DFT results

Calculations on Cl at the O position neighboring La at the Zr position (ClO–LaZr) in monoclinic ZrO2 (space group P21/c) (charge +1, spin 1/2, on the O site with 3 Zr at a mean 2.09 Å, about C1 symmetry, nucleus: Zr with 7 O at 2.06 to 2.26 Å, 2.26 Å from the atom with the most spin) with r2SCAN on HSE06 geometries (remark: this charge is never the stable one) yield a CQ(⁹¹Zr) of -31.9 MHz and an integrated spin magnetization in the atom's Voronoi volume of -0.007 electrons.